compound	space group	functional	PBEsol volume at 300 K including vibrational effects [Å³ per atom]
monoclinic TiZrLi4N4	#3	PBEsol, at 300 K with vibrations	9.56
orthorhombic ScY2C4S	#44	PBEsol, at 300 K with vibrations	14.61